Task: estimate the PBEsol on HSE06 geometries result for a native nitrogen interstitial in α-GaN (charge +2, spin 1/2, about C1 symmetry, nucleus: Ga with 4 N at 1.91 to 1.96 Å, 4.64 Å from the atom with the most spin).
Answer: e²qQ/h for ⁶⁹Ga -11.5 MHz and spin density integrated over the atom's Voronoi cell 0.004 electrons

Q: What does r2SCAN give for a Zn atom (neighbours O at 1.91, 2.00 and 2.03 Å; nearest metal Zn at 2.90 Å; 2.0 Å from the defect) at an O vacancy (charge +1; the missing O was bonded to 2 Ga and 2 Zn; nearest metals Ga at 1.8 Å, Zn at 2.0 Å, Zn at 2.3 Å, Ga at 2.4 Å and Ga at 3.6 Å) in amorphous InGaZnO4 (cooled at 3 K/ps) (remark: not checked against measurements; a learned potential made the glass; the isotropic part lacks core polarization; this form is never the stable one in HSE06)?
A: The ⁶⁷Zn Fermi contact coupling constant is 77.8 MHz, the smallest-magnitude principal value of the ⁶⁷Zn hyperfine tensor is 68.7 MHz, the ⁶⁷Zn hyperfine tensor eigenvalue of second-largest magnitude is 73.6 MHz and the ⁶⁷Zn hyperfine coupling Azz (largest-magnitude principal value) is 91.1 MHz.

Task: estimate the LAK on r2SCAN geometries result for a Ga atom (neighbours O at 1.84, 1.84, 1.87 and 1.89 Å; nearest metal Ga at 3.11 Å; 2.43 Å from the defect) at interstitial H (charge 0; as unbonded H; nearest metals Ga at 2.4 Å, Ga at 2.4 Å, Ga at 2.5 Å, Ga at 2.7 Å and Ga at 3.0 Å) in non-crystalline Ga2O3 (remark: a learned potential made the glass; this form is never the stable one in HSE06).
Answer: s contribution to the local spin moment in the PAW sphere -0.003 electrons, on-site p spin magnetisation within the PAW radius -0.004 electrons and d contribution to the atomic spin moment inside the PAW sphere 0.002 electrons

Task: estimate the optB88-vdW//rev-vdW-DF2 result for the reaction cyclo[CH2CH2CH2CH2CH]* → cyclo[CH2CH2CH2CHCH]* + H* on Si-terminated C49-TiSi2(021) (axes a < c < b) (remark: the same calculation in rev-vdW-DF2 missed its lab check; the barrier may be too low, as DFT didn't follow the whole path).
Answer: Ea from the adsorbed reactant 1.49 eV

Q: What does HSE06 give for an O atom (bonded to 3 Al at 1.75 to 1.97 Å; 2.1 Å from the defect's centre; 3.2 Å into the amorphous Al2O3 from the interface at the Ga face (0001) of GaN) at an O vacancy (charge +2; 3.6 Å into the amorphous Al2O3 from the interface at the Ga face (0001) of GaN) in a stack of Al2O3-on-GaN heterostructure with (0001) substrate orientation (remark: one small model of the interface; the glass has partly ordered; includes a wider rearrangement of the stack)?
A: The q_IAO(O) in the ground state is -0.89 e.

Q: What does r2SCAN+rVV10//rev-vdW-DF2 give for the reaction Al(N(CH3)2)F* → Al(N(CH3)2)* + F* on Al/Ni-terminated NiAl(110) (remark: the same calculation in rev-vdW-DF2 missed its lab check; the top lies below the separated reactants or products)?
A: The Ea from the adsorbed reactant is 1.19 eV.

Q: What does optB88-vdW//rev-vdW-DF2 give for Rh(cod)Cp adsorbed on Rh(111) precovered with 3.8 NH per nm² (1.57 nm² cell, cod: 1,5-cyclooctadiene) (remark: the same calculation in rev-vdW-DF2 missed its lab check on clean surfaces; it binds differently on the clean surface)?
A: The adsorption energy penalty vs. the clean surface (positive = weaker binding) is 0.31 eV.

Task: estimate the r2SCAN+rVV10 result for polar orthorhombic (Pca21) HfO2 with La on 3.12% of the cation sites, Gd on 3.12% of the cation sites and compensating vacancies on 1.56% of the O sites (stress-free, one quasi-random Hf30LaGdO63 cell, uniform polarization reversal with the polar and spacer layers swapping roles) (remark: this method missed its lab check; another path to the same state is lower; real films switch at far lower fields).
Answer: intrinsic coercive field from the maximum slope of the switching path, forward 16.9 MV/cm and theoretical intrinsic coercivity from the steepest slope of the polarization-reversal path, backward 14.6 MV/cm

Task: estimate the optB88-vdW//rev-vdW-DF2 result for the loss of one H atom from adsorbed NH3 to the Al/Ir-terminated IrAl(110) surface, leaving NH2* and H* (remark: the same calculation in rev-vdW-DF2 missed its lab check).
Answer: Ea from the adsorbed reactant 0.99 eV and saddle-point energy with respect to the gaseous reactant 0.10 eV

Task: estimate the r2SCAN + one-dimensional multiphonon theory with HSE06 coupling result for interstitial sodium in alpha-quartz SiO2 (P3221) (total magnetic moment 1 μB for q = 0 and 0 μB for q = -1, metastable configuration at q = 0) (remark: one charge is never the lowest (negative U); the carrier moves to other atoms on the way, and a lower barrier may exist; one vibration describes it poorly; other routes probably dominate; such values missed their lab check badly, and real capture can be far faster).
Answer: direct multiphonon hole capture cross-section at 300 K, charge state -1 6.9e-20 cm²

Task: estimate the rev-vdW-DF2 result for the BCl* + H* -> HCl* + B* step on the Mo(110) slab (remark: this method missed its lab check; probably too high; only an estimate, as no saddle converged).
Answer: activation energy relative to the separately adsorbed reactants 2.00 eV

Task: estimate the r2SCAN result for amorphous quaternary In-Ga-Zn-O oxide, In:Ga:Zn = 1:1:4 by atom count (remark: a learned potential made the glass; sensitive to soft modes).
Answer: ionic part of the static dielectric constant 8.6

Q: What does r2SCAN + T-matrix and Boltzmann transport give for Rh on Si's site in diamond cubic Si (Fd-3m) (charge +1, no free-carrier scattering) (remark: this method missed its lab check on dopants that give free carriers)?
A: The phononic thermal conductivity at 300 K with 1 × 10¹⁷ defects per cubic centimeter is 164 W m-1 K-1, the lattice component of the thermal conductivity at 300 K with 1 × 10¹⁸ defects per cm³ is 159 W m-1 K-1, the 300 K lattice thermal conductivity at a defect density of 1E19 cm-3 is 135 W m-1 K-1, the lattice thermal conductivity (LTC) with 1 × 10^20 defects/cm^3 at T = 300 K is 76.2 W m-1 K-1 and the kL (300 K, defect conc. 1e21 cm⁻³) is 26.4 W m-1 K-1.

Q: What does optB88-vdW//rev-vdW-DF2 give for CH3C(C)CHC(C)C adsorbed on the Ru(0001) surface (remark: the same calculation in rev-vdW-DF2 missed its lab check)?
A: The E_f (vs. CH4(g), H2(g)) is 7.03 eV.

Task: estimate the a collision-limit estimate on r2SCAN-D4//PBE0-D3(BJ) result for the gas-phase reaction Li(mmp) → Li + mmp (mmp: 1-methoxy-2-methyl-2-propoxo) (remark: not checked against measurements).
Answer: maximum possible log10 k∞ at 200 °C, k∞ in s⁻¹ -25.5, maximum possible log10 k∞ at 300 °C, k∞ in s⁻¹ -18.1 and maximum possible log10 k∞ at 400 °C, k∞ in s⁻¹ -12.9

Q: What does r2SCAN+rVV10 give for Al-doped polar orthorhombic ZrO2 (Pca2₁) with Al on 6.25% of cation sites and charge-compensating vacancies on 1.56% of O sites (film orientation (111), +1% biaxial strain, Zr30Al2O63 simulation cell, one quasi-random structure) (remark: not checked against measurements)?
A: The direction-averaged clamped-strain static permittivity is 28.9, the out-of-plane static relative permittivity of the film, strain-clamped is 30.7, the ε∞ (mean) is 4.93, the low-frequency dielectric constant along [100], the long axis, at constant strain is 21.3, the strain-clamped static dielectric constant εbb is 29.7 and the ε33^S (static, polar axis c) is 35.5.

Q: What does LAK ΔSCF on r2SCAN geometries give for an O atom (neighbours Zn at 1.93 Å (which has 4 O), Zn at 2.03 Å (4 O), Zn at 2.11 Å (4 O), In at 2.15 Å (5 O); 2.37 Å from the defect) at an O vacancy holding one H (charge -1; as H on metal; the missing O was bonded to 1 In and 3 Zn; nearest metals Zn at 1.5 Å, Zn at 2.0 Å, Zn at 2.1 Å, In at 2.1 Å and In at 3.5 Å) in non-crystalline In-Zn oxide of metal composition In:Zn = 1:3 (remark: not checked against measurements; a learned potential made the glass; it may ionize in a larger cell; metals trap two of the electrons, and in HSE06 such forms are almost never as stable as charge +1; without the cell's charged background, about 0.2 eV higher per unit of positive charge)?
A: The EB(O 1s) − ⟨EB(O 1s, defect-free film)⟩ is -0.33 eV.

Task: estimate the PBE0-D3(BJ)//ωB97X-D3(BJ) result for the gas-phase ligand-exchange reaction MoF6 + AlCl3 → MoClF5 + AlCl2F (remark: not checked against measurements).
Answer: H(TS) − ΣH(isolated starting reactants) at 298 K for step 2 of 2 on the singlet path -2.2 kJ/mol

Q: What does r2SCAN-D4//ωB97X-D3(BJ) give for the gas-phase ion-pair formation e⁻ + SnMe3(OiPr) → SnMe3⁻ + OiPr⁺ (rearranged) + e⁻ (remark: not checked against measurements)?
A: The thermochemical onset at 0 K is 7.51 eV.

Task: estimate the RPBE//rev-vdW-DF2 result for NO adsorbed on Si-terminated TaSi2(10-12) (remark: the same calculation in rev-vdW-DF2 missed its lab check on binding energies; the surface itself rearranges).
Answer: harmonic ΔG_ads at 200 °C, 10 Pa -0.79 eV, harmonic ΔG_ads at 300 °C, 10 Pa -0.53 eV and harmonic ΔG_ads at 400 °C, 10 Pa -0.27 eV

Task: estimate the r2SCAN+rVV10 result for a free-standing (111) film of 8 cation layers cut from polar orthorhombic (Pca21) HfO2 (polar axis c, with 4 H2O taken up on each face per 45 Å² cell) (remark: not checked against measurements).
Answer: effective CN in cation plane 7, counted from the surface toward which the polarization points 6.6 and effective CN in cation plane 8, counted from the surface toward which the polarization points 6.6

Q: What does ωB97M-V without VV10//ωB97X-D3(BJ) give for gaseous Si(NH2)2 (name: diamidosilicon) (remark: not checked against measurements)?
A: The α_iso (static, electronic) is 7.67 Å3.

Q: What does PBEsol on r2SCAN+rVV10 geometries give for a short-circuited MoN(0001)/HfO2(111)/MoN(0001) capacitor with a polar Pca2_1 film and N-terminated electrodes (6-cation-layer monodomain film, abrupt interfaces, NiAs-type MoN electrodes strained to match, cubic fluorite as the polarization reference) (remark: the same calculation in r2SCAN+rVV10 missed its lab check; the electrode is strained by up to 5.9%; an electrode reconstructed; includes any change in the interface's bonding)?
A: The change in electron barrier height on polarisation reversal (pointing away from the electrode minus towards it) is 0.19 eV.

Q: What does harmonic transition-state theory on r2SCAN+rVV10//rev-vdW-DF2 give for I elimination from cyclo[CH(SiI2)CHCHCHCH]* to give cyclo[CH(SiI)CHCHCHCH]* + I* on the Si-terminated (011) face of IrSi (b < a < c) (remark: the same calculation in rev-vdW-DF2 missed its lab check on barriers)?
A: The log10(kf/s⁻¹) at 200 °C is 10.6, the log10(kf/s⁻¹) at 300 °C is 10.9, the log10(kf/s⁻¹) at 400 °C is 11.1 and the log10 of the reverse rate coefficient in s⁻¹ per surface site at 300 °C, for unit coverages of the reacting species is 9.0.